When hexagonal AsBe$_{2}$K$_{2}$Sb [P$\bar{6}$m2] is calculated with LDA, the calculated minimum direct band gap is 0.904 eV.
When orthorhombic CaF$_{2}$ [Pmc2$_{1}$] is calculated with SCAN, the calculated minimum direct band gap is 7.344 eV. Measurements on CaF2 (fluorite, Fm-3m) find a smallest direct gap of 11.7 eV (single crystal, Γ15-Γ1 interband transition, above exciton peak, reflection spectra).